Task: estimate the GLLB-SC result for Tl3AsS3 (#160).
Answer: computed band gap 1.75 eV